trigonal NbWMo2S8 (niobium tungsten molybdenum sulfide) (P3m1, trigonal), under biaxial strain of +0.75% in the (0001) plane by GFN1-xTB (tight binding) → E_strain 1.234 meV/atom, mean in-plane stress (negative in compression) 1.410 GPa
δ-TaNi3, uniaxially strained by -2.4% along [001] by EAM (force field) → E_strain 4.565 meV/atom, σ (uniaxial, tension positive) -5.258 GPa
wurtzite CdSe (P63mc), +1.6% biaxial strain in the (0001) plane by PET-MAD-S 1.6 (machine-learned potential) → E_strain 3.540 meV/atom, mean in-plane stress (negative in compression) 1.214 GPa
WS2 (tungsten sulfide), two-dimensional crystal, biaxial in-plane strain ε = +2% by revPBE → E_strain 11.45 meV/atom, mean in-plane stress (σxx + σyy)/2 (negative in compression) 3.192 N/m
monoclinic LiNbO3 (lithium niobium oxide) (C2/m, monoclinic), +1% axial strain along [010] at fixed cross-section by CHGNet 0.3.0+D3(BJ) (machine-learned potential) → E_strain 0.506 meV/atom, σ (uniaxial, tension positive) 1.346 GPa
orthorhombic BaAg2TiSe4 (barium silver titanium selenide) (I222, orthorhombic), under biaxial strain of -2% in the (010) plane by PET-MAD-S 1.6 (machine-learned potential) → E_strain 3.650 meV/atom, mean in-plane stress (negative in compression) -1.109 GPa
Mg3ZnO4 (R-3m), -0.75% biaxial strain in the (10-10) plane by PBEsol → E_strain 1.394 meV/atom
monoclinic BaBiO3 (C2/m, monoclinic), under biaxial strain of +1.5% in the (001) plane by SevenNet-0 (machine-learned potential) → E_strain 3.658 meV/atom, mean in-plane stress (negative in compression) 2.230 GPa